F trapped at a vacancy of C in Ti2CN (I41/amd) (F next to 6 Ti, one N atom moved from its own site to a site of C) was studied in r2SCAN, where its minimum F-Ti distance equals 2.29 angstrom and its off-center displacement of F from the vacancy at the nearest ideal N site equals 0.03 angstrom.